Computed values

With r²SCAN+rVV10, we obtain for an N-Ga2Al dangling bond near the polar Al0.25Ga0.75N/SiO2 interfaces (0.8 Å into the Al0.25Ga0.75N from interface 2, the N face, (000-1), of Al0.25Ga0.75N against SiO2, total charge 0, reaction: N• + H2 → N-H + H) (remark: one path at one site in one model; not checked against measurements) an energy of the transition state relative to the neutral dangling bond alone and H2 in the gas of 0.45 eV, an energy of the final state relative to the neutral dangling bond alone and H2 in the gas of -0.25 eV and a reaction energy from separated reactants to separated products of -0.28 eV. With r2SCAN, we obtain for a Si dangling bond (backed by three N) near the interface of Si3N4 on GaN(1-100) (5.0 Å into the amorphous Si3N4 from interface 2, total charge 0, reaction: Si• + H2 → Si-H + H) (remark: one path at one site in one model; the released atom ends up bonded, not free; an end point may not be fully relaxed; the bonds that change differ from those named; more than one step, with one saddle converged; not checked against measurements) an energy of the transition state relative to the neutral dangling bond alone and H2 in the gas of 1.05 eV. Calculations on a Ga dangling bond (backed by three N) near the interface of HfO2 on GaN(0001) (0.7 Å into the GaN from interface 1, the Ga face, (0001), of GaN against HfO2, total charge 0, reaction: Ga• + H2 → Ga-H + H) with r2SCAN (remark: one path at one site in one model; the released atom ends up bonded, not free; a doubtful saddle; no saddle lies above both ends; not checked against measurements) yield an energy of the transition state relative to the neutral dangling bond alone and H2 in the gas of 1.04 eV. With r²SCAN+rVV10, we obtain for a Ga DB backed by three N atoms near the GaN(1-100)/SiO2 interface (0.7 Å into the GaN from interface 1, total charge 0, reaction: Ga• + H2 → Ga-H + H) (remark: one path at one site in one model; a doubtful saddle; no saddle lies above both ends; not checked against measurements) an energy of the transition state relative to the neutral dangling bond alone and H2 in the gas of 1.22 eV. Calculations on an N-Al2Ga dangling bond near the polar Al0.25Ga0.75N/Si3N4 interfaces (0.8 Å into the Al0.25Ga0.75N from interface 2, the N face, (000-1), of Al0.25Ga0.75N against Si3N4, total charge 0, reaction: N• + H2 → N-H + H) with RPBE (remark: one path at one site in one model; the released atom ends up bonded, not free; the H2 is bound to the site; no saddle lies above both ends; not checked against measurements) yield an energy of the transition state relative to the neutral dangling bond alone and H2 in the gas of 0.78 eV. Calculations on a C dangling bond back-bonded to three Si atoms near the interface of SiO2 on the polar faces of 4H-SiC (model 4) (0.8 Å into the 4H-SiC from interface 2, the C face, (000-1), of 4H-SiC against SiO2, total charge 0, reaction: C• + H2 → C-H + H) with RPBE (remark: one path at one site in one model; the same calculation in HSE06 missed its lab check) yield an energy of the transition state relative to the neutral dangling bond alone and H2 in the gas of 1.32 eV and a reaction energy from separated reactants to separated products of 0.42 eV. With r²SCAN+rVV10, we obtain for a Si•(O₂Si) dangling bond near the Si(111)/SiO2 boundary (1.4 Å into the amorphous SiO2 from interface 1, total charge 0, reaction: Si• + H2 → Si-H + H) (remark: one path at one site in one model; the released atom ends up bonded, not free; an end point may not be fully relaxed; more than one step, with one saddle converged; the same calculation in HSE06 missed its lab check) an energy of the transition state relative to the neutral dangling bond alone and H2 in the gas of 0.50 eV.